First-principles data

Formula  Space group  Case  Functional  Remark  Result
Hf2FeIn  P4/mmm  -  mBEEF  doubtful: it includes the strain energy of another functional's geometry  ΔE_f -0.2 eV per atom
Y2GaTe  Cmcm  -  PET-OMat-S (machine-learned potential)  -  lowest optical-branch frequency at the BZ center (negative for an imaginary mode) 52.19 cm⁻¹
In8PAs7  Cm  Sb_As center (site 4 of 7), 1 in 21  DFT-r2SCAN  -  unit-cell parameter a 7.471 Å; length of lattice vector b 4.314 Å; c-axis lattice parameter 28.29 Å; avg. dopant–NN distance (4 neighbors) 2.779 Å; relative variation of the volume per atom 0.921 %
SrCaSi  F-43m  -  MACE-MPA-0 (machine-learned potential)  -  bulk modulus K 34 GPa
Al2InGa3PAs5  R3  -  r2SCANh  doubtful  calculated E_g 1.5 eV
CdIn2O4  I41/amd  Pd_In center, 1 in 8  r2SCAN+D3(BJ)  -  calculated widest gap in the density of states around E_F 1.398 eV; calculated highest occupied to lowest unoccupied eigenvalue gap 0.000 eV
NiPtO3 (11-20)  R-3  7.7 Å film  HISS  not the ground state  ionization energy 7.5 eV
SrPdTe (11-20)  P-6m2  9.2 Å film  DFT-r2SCAN  -  ionization energy 3.8 eV
W2Mo2CrC5  Amm2  B_C center (site 4 of 5), 1 in 25  DFT-PBEsol  -  DOS within ~0.4 eV of E_F 0.264 states/eV per atom
Fe6BSi2  P31m  -  HSE12  -  DOS within ~0.4 eV of E_F 0.233 states/eV per atom; DOS spin polarization near E_F -20.08 %; maximum local spin moment 2.782 μ_B
La2GeMoO8  I-4  neutral V_O center (next to 1 Ge), 24-atom cell, from the pure elements  DFT-PBEsol  -  defect formation energy 3.9 eV
In4Se3S  Imm2  neutral S_Se center (site 1 of 3), 32-atom cell, from the pure elements  r2SCAN+D3(BJ)  -  defect formation energy -0.2 eV